Computed values

ordered Hg₀.₅Cd₀.₅Se (space group I4̄2d, tetragonal) / r²SCAN+SOC / E_g (r2SCAN+SOC) 0.11 eV
MoRh₅V₄ (space group P4/mmm, tetragonal) / r2SCAN / average Bader volume per V atom 9.8 Å^3 / average Bader volume per Mo atom 13.6 Å^3 / average Bader volume per Rh atom 16.9 Å^3
ordered Ba₀.₅Ca₀.₅Zn (space group Amm2, orthorhombic) / r2SCAN / Ba 5d PDOS at E_F (states/eV/Ba atom) 1.10 / Ca 3d PDOS at E_F (states/eV/Ca atom) 0.57 / Zn 3d PDOS at E_F (states/eV/Zn atom) 0.006
Hg3O2Cl2 (space group P21/c) / r2SCAN / elastic constant C11 82.4 GPa / elastic constant C12 48.0 GPa / elastic constant C13 43.0 GPa / elastic constant C22 83.8 GPa / elastic constant C23 55.2 GPa / elastic constant C33 88.4 GPa
H₆O₆Rb₃Sc (space group R3̄c, rhombohedral) / r2SCAN / volume 13.3 Å^3/atom
AlCaGaLa (space group F4̄3m, cubic) / r2SCAN / Drude plasma frequency 4.59 eV / root-mean-square Fermi velocity 5.99 ×10⁵ m/s / ρ·λ 14.7 ×10⁻¹⁶ Ω m²
AgCuPt₂ (space group R3m, rhombohedral) / r2SCAN / density of states at the Fermi level with spin-orbit coupling 0.42 per eV per atom
AgAu₂Ca₂ (space group P4/mbm, tetragonal) / r2SCAN / visible light transmission (VLT) through a 10 nm film 42 % / hyperbolic bandwidth 0.00 eV / mean imaginary dielectric constant ε₂ due to interband transitions at wavelengths of 800 to 2500 nm 31
AsFO (space group P2₁/c, monoclinic) / r²SCAN+rVV10 / energy separation between the two highest valence bands 0.14 eV
Cs₃F₈NiRb₃ (space group R3̄m, rhombohedral) / r²SCAN+U / volume 23.7 Å^3/atom
C₄H₆O₂N₂ (space group Pc, monoclinic) / r²SCAN+rVV10 / electron mass parallel to the b-axis 2.4 m_0 / effective electron mass at 11° to the [101] direction 3.9 m_0 / effective electron mass at 7° to the [101̄] direction 5.6 m_0
MgO₁₀V₄ (space group Pmm2, orthorhombic) / r²SCAN+U / magnesium electric field gradient (V_zz) -1.85 ×10²¹ V/m² / asymmetry parameter η of the Mg EFG tensor 0.10 / absolute value of the nuclear quadrupole coupling constant of magnesium 8.91 MHz / highest zero-field quadrupole resonance frequency of the Mg nuclei 2.67 MHz